{"compound": "amorphous In-Ga oxide (In:Ga = 2:1)", "system": "In atom (bonded to 6 O; 3.86 Å from the defect) at interstitial H (charge -1; as a hydroxyl; nearest metals In at 2.5 Å, In at 2.6 Å, In at 2.7 Å, Ga at 2.8 Å and Ga at 3.1 Å)", "method": "DFT-r2SCAN", "remark": "such values missed their lab check, which had only other elements; a learned potential made the glass; metals trap two of the electrons, and in HSE06 such forms are almost never as stable as charge +1; includes a lasting rearrangement of the glass", "¹¹⁵In C_Q [MHz]": 203, "quadrupole asymmetry parameter η": 0.43}
{"compound": "amorphous In-Ga mixed oxide with a molar In-to-Ga ratio of 3:1", "system": "In atom (bonded to 5 O; to 6 O without the defect; 2.51 Å from the defect) at an O vacancy (charge +2; the missing O was bonded to 2 In and 1 Ga; nearest metals Ga at 2.0 Å, In at 2.5 Å, In at 3.0 Å, In at 3.2 Å and Ga at 3.4 Å)", "method": "LAK on r²SCAN geometries", "remark": "such values missed their lab check, which had only other elements; a learned potential made the glass; includes a lasting rearrangement of the glass", "¹¹⁵In C_Q [MHz]": -278}